AlSbO4 (space group P3121) was studied in RPBE, where its calculated smallest direct gap equals 2.890 eV.
Within r²SCAN+rVV10, AsNbO4 (space group Cmcm) (on the lattice of AsVO4) is found to have a calculated smallest direct gap of 0.632 eV.